{"formula": "GeN2OSi(100) surface", "sg": "No. 4", "case": "thickness t = 14.5 Å", "xc": "PBE", "surface energy [J/m²]": 1.6}
{"formula": "S6Sn2Zr", "sg": "No. 12", "case": "isolated sheet, 2-layer-thick film", "xc": "LDA", "hole mass (harmonic mean over directions) [m_e]": 1.045}